{"compound": "ZrIrSi (zirconium iridium silicide)", "space_group": "P-62m", "method": "PBEsol", "N(E) within ~0.2 eV of EF [states/eV per atom]": 0.507}
{"compound": "Ti10Si6C", "space_group": "P-31m", "method": "r2SCAN", "average volume per atom [Å³ per atom]": 14.5}